DFT results

Measurements on CdCl2 (R-3m) find a cohesive energy of 2.57 eV per atom (heats of formation). Measurements on CdCl2 (hexagonal, R-3m) find a density of 4.047 g/cm³ (298 K).
Task: estimate the r²SCAN+rVV10 result for CdCl2 in I-42d.
Answer: density ρ 3.61 g/cc, energy relative to competing phases 120 meV/atom and cohesive energy of the solid 2.63 eV per atom

Task: estimate the r²SCAN+rVV10 result for Ra4CoO6 in R-3c, #167.
Answer: density ρ 8.94 g/cc and cohesive energy of the solid 4.87 eV per atom

Q: What does HSE give for CaMg7V8O16 in P-1, #2?
A: The density ρ is 4.61 g/cc and the energy relative to competing phases is 18 meV/atom.

Q: What does r²SCAN+rVV10 give for CsCl-type ScAl?
A: The density ρ is 3.14 g/cc, the cohesive energy of the solid is 4.46 eV per atom and the DOS at the Fermi level is 0.357 per eV per atom.